Ge1 O4 Si1 (C2/c, #15) by DFT-LDA (remark: doubtful: it includes the strain energy of another functional's geometry) -> energy of mixing from SiO2 and GeO2 in the C2/c structure 16.74 meV/atom